Computed values

- ZrVN2 (P3m1): r²SCAN theoretical density 6.786 g/cm³, nearest-neighbor distance averaged over all atoms 2.159 Å, length of lattice vector a 3.129 Å, c-axis lattice parameter 14.73 Å, ⟨d⟩ from the V site to its 6 NNs 2.132 Å
- Mg$_2$Hg$_2$ZnTe$_5$ (I$\bar{4}$m2, No. 119), +2% biaxial strain in the (001) plane, other dimensions held: r²SCAN nearest-neighbor distance averaged over all atoms 2.810 Å, minimum first-shell coordination distance d$_{min}$ of Te 2.737 Å, longest center-to-vertex distance in the Te coordination polyhedron 2.878 Å
- PdBr$_2$ (palladium(II) bromide) (Pa$\bar{3}$, No. 205): r²SCAN electronic density of states near the Fermi level (within about 0.4 eV) 0.647 states/eV per atom, C11 55.50 GPa, C12 72.91 GPa, C44 11.35 GPa
- CuInSe$_2$ (copper indium diselenide) (R$\bar{3}$m, No. 166): SevenNet-l3i5 (machine-learned potential) C11 81.68 GPa, C12 62.63 GPa, C13 49.06 GPa, C33 94.87 GPa, C44 8.73 GPa
- Cu4Hg2SiGeS4Se4 (P1), -2.4% biaxial strain in the (010) plane, other dimensions held: HSE06 (remark: doubtful: two programs disagree under PBEsol) E$_{strain}$ 13.57 meV per atom
- SrMgO$_4$ (C2, No. 5): AM05 calculated electronic band gap 2.95 eV
- In3Al2N2As3 (R3m): MACE-MPA-0 (machine-learned potential) (remark: without LO-TO splitting) highest Γ-point phonon frequency 663 cm^-1
- Rb$_2$YBiS$_4$ (P2/m, No. 10): r²SCAN harmonic average of the effective mass of holes over crystal directions 0.593 m_0, Hill shear modulus 26.60 GPa, Young's modulus E in the Hill approximation 66.50 GPa, Poisson's ratio ν$_H$ in the Hill approximation 0.250, v$_L$ (polycrystal) 4.258 km s⁻¹
- Ag$_2$MgSnSTe$_3$ (Cc, No. 9): HSE06 ΔH$_f$ -0.47 eV atom⁻¹
- MgZrSi$_2$O$_7$ (C2, No. 5): MACE-MPA-0 (machine-learned potential) ΔH$_f$ -3.11 eV atom⁻¹
- MnGe$_2$SeTe$_2$ (Immm, No. 71): PET-OMat-S (machine-learned potential) (remark: not the ground state; without LO-TO splitting) highest Γ-point phonon frequency 161 cm^-1
- TiAu$_4$ (C2/m, No. 12): HSE06 ΔH$_f$ -0.22 eV atom⁻¹
- ZrRuSi (Pnma, No. 62): SOGGA electronic density of states near the Fermi level (within about 0.4 eV) 0.542 states/eV per atom
- Ag$_2$CeN$_2$ (P$\bar{3}$m1, No. 164), +2.4% biaxial strain in the (0001) plane: PBEsol electronic density of states near the Fermi level (within about 0.2 eV) 0.100 states/eV per atom, E$_{strain}$ 8.694 meV per atom, half-trace of the in-plane stress tensor (compression negative) 4.159 GPa
- PtMnPb$_2$O$_6$ (R$\bar{3}$, No. 148): PBEsol+DMFT maximum PM-phase persistent d-shell moment 2.985 μ_B, largest instantaneous d-shell moment m$_{inst}$ 3.179 μ_B
- LaNbB$_4$ (P6/mmm, No. 191): PBEsol mean atomic volume 10.9 Å^3/atom
- In$_4$GaN$_5$ (I$\bar{4}$m2, No. 119): r²SCAN mean atomic volume 14.7 Å^3/atom
- CoRuP$_2$ (P2$_1$/m, No. 11), +1% uniaxial strain along [010]: PBEsol+DMFT calculated electronic band gap 0.00 eV
- Cs2PdF3Br (Amm2): vdW-DF2 (remark: doubtful: it relaxed to a cell whose proportions differ from the given one's by over 8%) mean atomic volume 27.3 Å^3/atom
- CdAsI (P2$_1$/m, No. 11), -3% biaxial strain in the (001) plane: rVV10 electronic density of states near the Fermi level (within about 0.2 eV) 0.172 states/eV per atom, E$_{strain}$ 7.967 meV per atom, half-trace of the in-plane stress tensor (compression negative) -1.261 GPa
- Ti7MnB8 (Cm): PET-OMat-S (machine-learned potential) ΔH$_f$ -0.80 eV atom⁻¹
- Mn$_3$FeB$_3$C (Pm, No. 6): HSE06 (remark: doubtful: it relaxed to a cell whose proportions differ from the given one's by over 8%) calculated electronic band gap 0.00 eV
- Fe$_2$Pt$_7$ (P$\bar{3}$1m, No. 162), +0.5% uniaxial strain along [0001]: MEAM (force field) mean atomic volume 14.4 Å^3/atom
- Sc$_4$Se$_3$Te$_3$ (R$\bar{3}$m, No. 166), -1.5% biaxial strain in the (0001) plane: r²SCAN+D3(BJ) mean atomic volume 26.3 Å^3/atom